We ran isotropic Eliashberg theory in r2SCAN on Sc3BN (space group R-3m) (spin-orbit: if heavy) and found that its superconducting critical temperature T_c (isotropic Migdal–Eliashberg, r2SCAN, with any spin–orbit coupling correction) is 0.3 K.
We ran r2SCAN on the (001) surface of Mn2NiBe (space group P4/nmm) and found that its E_surf is 2.42 J m-2.
When Cs2BaHgSiTe5 (space group Pnma) is calculated with r2SCAN, the theoretical bandgap is 1.00 eV.
When WTe9O30 (space group R-3) is calculated with r2SCAN, the G-modulus is 115 GPa and the Young's modulus of elasticity is 254 GPa.
When CoNi4Be8 (space group R-3m) is calculated with r2SCAN, the E_form is -0.34 eV/atom.
When potassium niobium sulfide (KNbS2) (space group P63/mmc) is calculated with r2SCAN+rVV10, the mass per unit volume is 4.09 g/cm³, the decomposition energy (negative if stable) is 5 meV atom⁻¹ and the cohesive energy E_c is 4.88 eV/atom.
When beryllium phosphide (Be3P2) (space group I-42d) is calculated with r2SCAN+rVV10, the G-modulus is 78 GPa and the Young's modulus of elasticity is 184 GPa.
When Cs2MgTe2 (space group Ibam) is calculated with Meep, on r2SCAN+rVV10 with the gap of HSE06, the wire grid polarizer contrast ratio at 248 nm is 38.9 dB and the WGP transmission T (λ = 248 nm) is 42 %.
When Co4Si7P (space group P-43m) is calculated with r2SCAN, the theoretical bandgap is 0.00 eV.
When MgAl8O12(NO3)2 (space group P-3) is calculated with HSE06, the theoretical lowest direct bandgap is 3.18 eV.
When α-ruthenium tetraphosphide (temperature: 300) is calculated with Boltzmann equation in r2SCAN, the directionally averaged lattice thermal conductivity κ_L at room temperature from the r2SCAN phonon BTE is 22.12 W/(m K), the minimum over directions of the lattice thermal conductivity κ_l at room temperature from r2SCAN Boltzmann transport is 20.49 W/(m K), the lattice thermal conductivity anisotropy ratio κ_max/κ_min at room temperature (BTE, r2SCAN) is 1.23, the average frequency-normalised phonon linewidth at room temperature (Boltzmann transport, r2SCAN) is 0.43 % and the wave-like tunneling fraction of the lattice thermal conductivity at room temperature from the Boltzmann transport equation with r2SCAN is 0.49 %.
We ran strained cells' stresses (r2SCAN+rVV10) on PbSnGe2Te4 (space group R3m) (temperature: 600, bands: hse06, carriers: holes, doping: 19) and found that its AMSET input longitudinal modulus is 65 GPa.